Q: What does r2SCAN with semicore states give for an O atom (bonded to 2 In and 2 Zn at 1.97 to 2.23 Å) in low-density amorphous InGaZnO4 (4.75 g/cm³) (defect-free, quenched sample 2) (remark: such values missed their lab check; a learned potential made the glass)?
A: The quadrupole coupling C_Q of ¹⁷O is 4.31 MHz.